DFT results

formula & symmetry & functional & result \\
\hline
NiRh$_4$ZnIn$_2$ & P4/mmm & r2SCAN & 5s orbital population per In atom (occupied states) 1.1; indium 5s band centre (filled states only, Fermi level at zero) -6.57 eV; 5p orbital population per In atom (occupied states) 2.2; indium 5p band centre (filled states only, Fermi level at zero) -3.75 eV \\
BaMnAgAs2 & I-4m2 & r2SCAN & 4s orbital population per As atom (occupied states) 1.8; arsenic 4s band centre (filled states only, Fermi level at zero) -10.81 eV; 4p orbital population per As atom (occupied states) 4.4; arsenic 4p band centre (filled states only, Fermi level at zero) -2.63 eV \\
LaAc$_2$ThP$_4$ & P2/m & r2SCAN+rVV10 & 5d orbital population per La atom (occupied states) 1.9; 4f orbital population per La atom (occupied states) 0.2; lanthanum 4f band centre (filled states only, Fermi level at zero) -2.02 eV; 6d orbital population per Ac atom (occupied states) 2.0; 5f orbital population per Ac atom (occupied states) 0.4; actinium 5f band centre (filled states only, Fermi level at zero) -3.40 eV \\
Zr6AlSb2 & P-62m & r2SCAN & 4d orbital population per Zr atom (occupied states) 3.1; zirconium 4d band centre (filled states only, Fermi level at zero) -1.56 eV; 3p orbital population per Al atom (occupied states) 2.4; aluminum 3p band centre (filled states only, Fermi level at zero) -1.88 eV; 5s orbital population per Sb atom (occupied states) 1.5; antimony 5s band centre (filled states only, Fermi level at zero) -10.20 eV \\
NaCeTe$_2$ & R-3m & r2SCAN+rVV10 & 5d orbital population per Ce atom (occupied states) 1.8; 4f orbital population per Ce atom (occupied states) 1.2; occupied Ce 4f band centre relative to the VBM -0.17 eV; 5s orbital population per Te atom (occupied states) 1.7; occupied Te 5s band centre relative to the VBM -10.55 eV; 5p orbital population per Te atom (occupied states) 4.7 \\
BaPd$_2$SbP & I4/mmm & r2SCAN & 5p orbital population per Ba atom (occupied states) 6.0; barium 5p band centre (filled states only, Fermi level at zero) -13.24 eV; 4d orbital population per Pd atom (occupied states) 9.3; palladium 4d band centre (filled states only, Fermi level at zero) -3.05 eV; 5s orbital population per Sb atom (occupied states) 1.7; antimony 5s band centre (filled states only, Fermi level at zero) -9.46 eV \\
BaAu4Sn & Cmcm & r2SCAN & 5p orbital population per Sn atom (occupied states) 3.0; tin 5p band centre (filled states only, Fermi level at zero) -3.69 eV \\
YCu$_2$Zn & Pnma & r2SCAN & 4d orbital population per Y atom (occupied states) 2.5; yttrium 4d band centre (filled states only, Fermi level at zero) -2.40 eV; 3d orbital population per Cu atom (occupied states) 9.7; copper 3d band centre (filled states only, Fermi level at zero) -3.27 eV; 3d orbital population per Zn atom (occupied states) 9.9; zinc 3d band centre (filled states only, Fermi level at zero) -7.38 eV \\
SrRh2Sn4 & Pnma & r2SCAN & 4d orbital population per Rh atom (occupied states) 8.5; rhodium 4d band centre (filled states only, Fermi level at zero) -2.43 eV; 5s orbital population per Sn atom (occupied states) 1.5; tin 5s band centre (filled states only, Fermi level at zero) -7.43 eV; 5p orbital population per Sn atom (occupied states) 2.7; tin 5p band centre (filled states only, Fermi level at zero) -3.04 eV \\
NaCu(IO$_3$)$_3$ & P-1 & r2SCAN & 3d orbital population per Cu atom (occupied states) 9.2; occupied Cu 3d band centre relative to the VBM -2.16 eV; 5p orbital population per I atom (occupied states) 2.2; occupied I 5p band centre relative to the VBM -5.95 eV; 2p orbital population per O atom (occupied states) 4.9; occupied O 2p band centre relative to the VBM -3.33 eV \\
ScZr$_6$In & P-6m2 & r2SCAN & 3d orbital population per Sc atom (occupied states) 1.7; scandium 3d band centre (filled states only, Fermi level at zero) -1.25 eV; 4d orbital population per Zr atom (occupied states) 3.1; zirconium 4d band centre (filled states only, Fermi level at zero) -1.24 eV; 5s orbital population per In atom (occupied states) 1.1; indium 5s band centre (filled states only, Fermi level at zero) -6.06 eV \\
ordered YGe$_{0.5}$Si$_{0.5}$ & Amm2 & r2SCAN & 3p orbital population per Si atom (occupied states) 2.9; silicon 3p band centre (filled states only, Fermi level at zero) -2.87 eV \\